DFT results

crystal, symmetry, system, functional, result
SnSi2Ge3, I-4m2, -0.75% (001) biaxial strain, DFT-PBEsol, volume 23.2 Å³ per atom
BiSb5Te9, -, "ultrathin sheet, εyy = +2%, other strain components zero, y in-plane and ⊥ shortest lattice vector", HSE06@PBE, ionization potential 5.32 eV
YScAlN3, P3m1, +1% (0001) biaxial strain, DFT-PBE, "energy relative to the unstrained cell 3.037 meV/atom; mean in-plane stress, positive in tension 4.221 GPa"
NbSTe, P-6m2, P-6m2 order with 30% unlike pairs, PBE+D3(BJ), volume 21.3 Å³ per atom
hcp lanthanum metal, -, -, DFT-PBEsol, density of states within about 0.2 eV of the Fermi level 1.841 states/eV per atom; mean Fermi velocity 3.763 10⁵ m/s
In3Ga3N4Sb2, Cm, +3% (100) biaxial strain, r2SCAN+rVV10, "mean in-plane stress, positive in tension 3.012 GPa"
WGeSi, I4mm, -, DFT-PBEsol, density of states within about 0.2 eV of the Fermi level 0.159 states/eV per atom; mean Fermi velocity 4.942 10⁵ m/s
FeNiO2, C2/m, uniaxially strained by -1% along [010], DFT-PBEsol, longest distance from O to its first shell of neighbours 2.108 Å; mean transverse strain 0.328 %